Simulation summary

Crystal & Method & Remark & Distance from the Re atom to its nearest neighbour, Se (charge -1) [Å] & Bader charge of the Re atom (charge -1) [e] \\
\hline
Re on Mo's site beside a vacancy of Se in free-standing monolayer 2H-MoSe2 & HSE06 & such sites, shapes and spins missed their lab check & 2.47 & 0.52 \\